In5Se8 (F-43m) was studied in r2SCAN+rVV10, where its mean atomic volume equals 26.7 Å^3/atom.
Tl5PuSe4 (C2/m) was studied in r2SCAN+rVV10, where its effective mass of electrons along the crystallographic b axis equals 0.25 m₀, its electron effective mass at 16° from the normal to the ab plane equals 0.26 m₀ and its electron effective mass in a direction tilted 16 degrees from the a axis equals 0.77 m₀.
Within r2SCAN+U, Co6O5F7 (P1) is found to have a calculated E_g of 0.68 eV.
Within r2SCAN, Ba2Pt7Zn12 (P-6) is found to have a number of 5p electrons per barium atom in filled states of 6.0, an occupied Ba 5p band center relative to the Fermi level of -13.18 eV, a number of 5d electrons per platinum atom in filled states of 9.4, an occupied Pt 5d band center relative to the Fermi level of -3.13 eV, a number of 3d electrons per zinc atom in filled states of 10 and an occupied Zn 3d band center relative to the Fermi level of -7.30 eV.